{"compound": "AlPO₄", "space_group": "R3m, rhombohedral", "method": "r2SCAN", "elastic shear modulus [GPa]": 9, "Young's modulus E [GPa]": 27, "measured": "AlPO4 (berlinite, P3121): shear modulus 33 GPa (298 K, isotropic average, constant electric field)"}
{"compound": "Y₃Mg₂NbN₆", "space_group": "C2/m, monoclinic", "method": "HSE06", "calculated Eg^dir [eV]": 1.73}
{"compound": "Nb₄P₃", "space_group": "I-43d, cubic", "system": "(1 0 0) surface plane", "method": "r2SCAN", "vacuum work function [eV]": 4.20}
{"compound": "Na₄NbO₅", "space_group": "C2/c, monoclinic", "system": "start: HSE06", "method": "G0W0@HSE06", "G₀W₀(HSE06) fundamental gap [eV]": 2.84, "smallest same-spin direct gap from G0W0 on top of HSE06 [eV]": 2.90, "energy separation between spin-up and spin-down conduction band minima from one-shot GW on HSE06 [eV]": 3.69, "exchange splitting of the valence band maximum from G0W0 on top of HSE06 [eV]": 0.11}
{"compound": "Co3Ga4", "space_group": "P4/mmm", "method": "r2SCAN", "K0 [GPa]": 137}
{"compound": "CrSi₃", "space_group": "C2/m, monoclinic", "method": "r2SCAN", "remark": "the magnetic order is undecided", "magnetization M [Bohr magnetons per atom]": 0.07}
{"compound": "Cu2Ni3S4", "space_group": "P21/c", "method": "r2SCAN+rVV10", "cell volume per atom [Å³/atom]": 13.7}
{"compound": "Mg2V3S5", "space_group": "P-3m1", "method": "HSE06", "calculated Eg^dir [eV]": 3.00}
{"compound": "AcCuO₃", "space_group": "Pm-3m, cubic", "method": "r2SCAN+U", "magnetization M [Bohr magnetons per atom]": 0.00}
{"compound": "Ba₂Bi₂OSe₄", "space_group": "P2₁/m, monoclinic", "method": "r2SCAN", "calculated density [g cm⁻³]": 5.98, "E_compound − E_competing phases [meV/atom]": 15, "cohesive energy of the solid [eV per atom]": 3.90}
{"compound": "Ti₂AsF", "space_group": "Cmcm, orthorhombic", "method": "r2SCAN+rVV10", "calculated VBM–CBM gap [eV]": 0.00}
{"compound": "RbAu", "space_group": "Pm-3m", "system": "(211) surface", "method": "r2SCAN", "remark": "perhaps lowered by a distortion", "surface energy per unit area [J/m2]": 0.20}
{"compound": "Ni3Te4", "space_group": "C2/m", "system": "(001) surface, no spin", "method": "r2SCAN+rVV10", "vacuum work function [eV]": 4.77}
{"compound": "ZnFeVO₅", "space_group": "C2/c, monoclinic", "method": "r2SCAN+U", "elastic shear modulus [GPa]": 50, "Young's modulus E [GPa]": 132}
{"compound": "Y3N", "space_group": "P63/mcm", "method": "r2SCAN", "cell volume per atom [Å³/atom]": 25.0}
{"compound": "CoSbO2(PO4)", "space_group": "I41/amd", "method": "r2SCAN+U+rVV10", "cell volume per atom [Å³/atom]": 11.1}